DFT results

| Formula | System | Method | Remark | EB(Hf 4f7/2) (adsorbate-free surface E_vac = 0, calibrated to one experimental line) [eV] |
|---|---|---|---|---|
| fluorinated monoclinic HfO2(-111), with 18.3 F per nm² | surface Hf atom (bonded to 3 O and 4 F, and to Cl of the adsorbate; 2.1 Å below the adsorbate-free surface's top heavy atom) beside intact adsorbed AlMe2Cl, coverage 0.76 per nm² | PBEsol ΔSCF on r2SCAN+rVV10 geometries | its lab check passed, but had no case like this; the surface is metastable, as it has a lower form; its calibration, in a metal, may not carry over; a bond of the surface opens; less sure, as electrons probably drifted into a level that the hole pulls down; less sure for a transition metal in a compound | 24.29 |